Computed values

| crystal | space group | system | theory | remark | interaction energy of the pair (negative for attraction) [eV] |
|---|---|---|---|---|---|
| Nb2Sn2S5ClSe2 | Cm | close pair | PBE+D3(BJ) | doubtful | -0.246 |